Calculated properties

hexagonal lanthanum(0001) on an orthorhombic indium(I) bromide (010) substrate was studied in r2SCAN+rVV10 (remark: this method failed a lab check: work of separation), where its work of separation equals 1.43 J/m².

the 2D heterostructure magnesium thioaluminate/MgAl2Se4 was studied in r2SCAN+rVV10 with HSE06 band edges (remark: this method failed a lab check: barrier for holes), where its hole barrier from the lower sheet into the upper equals 0.574 eV.

rhombohedral PtCoO2(01-12) on a cubic copper tantalum telluride (110) substrate was studied in r2SCAN+rVV10, where its shortest distance across equals 1.97 Å and its interface dipole equals 1.03 eV.

Within r2SCAN+rVV10 with HSE06 band edges, monolayer PtSe2 on Ti2CCl2 (remark: this method failed a lab check: a barrier's change between two contacts, against spectra) is found to have an electron barrier of 0.632 eV and a hole barrier of 1.11 eV.

WSe2 on HgI2 was studied in r2SCAN+rVV10 with HSE06 band edges, where its electron barrier from the lower sheet into the upper equals 0.349 eV.

tetragonal PaAs2(001) on a cubic scandium fluoride (110) substrate, coincidence cell 2 was studied in r2SCAN+rVV10 (remark: this method failed a lab check: work of separation), where its work of separation equals 0.729 J/m².

tetragonal tin(100) on a hexagonal lithium nitride (11-20) substrate was studied in r2SCAN+rVV10, where its shortest distance across equals 2.21 Å and its interface dipole equals 1.35 eV.

Within r2SCAN+rVV10, hexagonal rhenium(10-11) on a trigonal Mg4Ta2O9(0001) substrate (remark: this method failed a lab check: work of separation) is found to have a work of separation of 1.15 J/m².

hexagonal tantalum disilicide (10-10) on a tetragonal iridium oxide (110) substrate was studied in r2SCAN+rVV10, where its work of separation equals 3.83 J/m², its shortest distance across equals 1.71 Å and its contact potential equals -2.26 eV.

Within r2SCAN+rVV10 with HSE06 band edges, a film of rhombohedral magnesium titanate (0001) on hexagonal cadmium selenide (0001)B, coincidence cell 2 is found to have a valence offset (film less substrate) of -1.22 eV and a conduction offset (film less substrate) of 2.59 eV.

Within r2SCAN, La3AlO6 (Cmc2_1) is found to have a work of adhesion to Ag(001) by r2SCAN of 0.44 J/m², an energy of the interface with Ag(001) by r2SCAN of 1.44 J/m² and a wetting ratio with Ag(001) by r2SCAN of 0.22.

Within r2SCAN+rVV10 with HSE06 band edges, Pnma BiCuS2(100) on Fd-3m Ge(111), fit 2 is found to have a valence offset (film less substrate) of -0.851 eV and a conduction offset (film less substrate) of -0.320 eV.

Fm-3m Pt(111) on Fm-3m PbPo(111) was studied in r2SCAN+rVV10, where its shortest distance across equals 2.68 Å and its interface dipole equals 2.18 eV.

cubic titanium nitride (100) on a tetragonal HgCdTe2(001) [zincblende (100)] substrate was studied in r2SCAN+rVV10, where its shortest distance across equals 3.00 Å and its interface dipole equals -1.38 eV.

Within r2SCAN+rVV10, the titanium nitride (001)–yttrium orthoaluminate (010) interface is found to have a spacing of 1.95 Å.

the orthorhombic zirconium disilicide (021)/trigonal lanthanum oxysulfide (0001) interface was studied in r2SCAN+rVV10 with HSE06 band edges (remark: this method failed a lab check: a barrier's change between two metals on one substrate), where its electron barrier equals 1.23 eV and its hole barrier equals 2.86 eV.